## B-Ta2O5, Ir-for-Ta substitution, x_Ir = 25%
LDA results
remark: doubtful: the moment doesn't fit the electron count, so bands are partly filled on this k-mesh
net spin magnetic moment per cell: 0.689 μ_B
largest single-site spin moment (m_max): 0.345 μ_B

## scheelite-type MoCaO4 in I4_1/a, Sc-for-Ca substitution, 1 in every 8 substituted
r2SCAN+rVV10 results
net spin magnetic moment per cell: 1 μ_B
largest single-site spin moment (m_max): 0.228 μ_B

## Al4TeSe2S in P3m1, Bi-for-S substitution, 1 in every 4 substituted
LDA results
remark: doubtful: the moment doesn't fit the electron count, so bands are partly filled on this k-mesh
net spin magnetic moment per cell: 0.562 μ_B
largest single-site spin moment (m_max): 0.226 μ_B

## CuI in P-3m1, S substituting for I, 1 in 18
B3LYP results
net spin magnetic moment per cell: 1 μ_B
largest single-site spin moment (m_max): 0.155 μ_B

## SiC2N4 in Pn-3m, Ga-for-Si substitution, 1 in every 8 substituted
r²SCAN results
net spin magnetic moment per cell: 1 μ_B
largest single-site spin moment (m_max): 0.039 μ_B

## In3GaN4 in P-4m2, Pb substituting for Ga, 1 in 8
HSE12s results
remark: doubtful
net spin magnetic moment per cell: 1 μ_B

## Y3Sc4InN8 in P-4m2, neutral Sc vacancy (site 1 of 3), 32-atom cell
LDA results
remark: doubtful: the moment doesn't fit the electron count, so bands are partly filled on this k-mesh
net spin magnetic moment per cell: 0.518 μ_B
largest single-site spin moment (m_max): 0.047 μ_B

## AlNbO4 in F-43m, P substituting for O, 1 in 16
MS-PBEl results
net spin magnetic moment per cell: 1 μ_B

## In2Al4N5As in P3m1, Pb substituting for In (site 2 of 2), 1 in 8
HSE12 results
remark: doubtful
net spin magnetic moment per cell: 0.500 μ_B
largest single-site spin moment (m_max): 0.165 μ_B

## ZrTi2CrN4 in P4/mmm, neutral N vacancy (next to 4 Ti and 2 Zr), periodic cell with 32 atoms
GGA-PBEsol results
remark: doubtful
net spin magnetic moment per cell: 10.63 μ_B

## t-VLaO4, Na-for-vanadium substitution, 1 in every 6 substituted
r²SCAN results
remark: doubtful: two programs disagree under PBEsol
net spin magnetic moment per cell: 2 μ_B
largest single-site spin moment (m_max): 0.621 μ_B

## double perovskite NbAlSr2O6, Pd-for-Nb substitution, 1 in every 4 substituted
AM05 results
remark: doubtful: the moment doesn't fit the electron count, so bands are partly filled on this k-mesh
net spin magnetic moment per cell: 0.594 μ_B
largest single-site spin moment (m_max): 0.114 μ_B